{"compound": "SnO2(110) (rutile, initially clean) following 1:2 O-to-F exchange of 7.0 O/nm²", "system": "surface unit cell of 1.29 nm²", "method": "r²SCAN+rVV10", "remark": "a rebuilt layer, which a real surface needn't reach; from a provisional projection; sensitive to the slab's thickness", "arithmetic mean of the F-Sn ICOHP over added F atoms bonded to 1 Sn [eV]": -6.26, "ICOBI-derived mean bond order of F–Sn bonds formed by added F having 1 Sn in the first coordination shell": 0.63}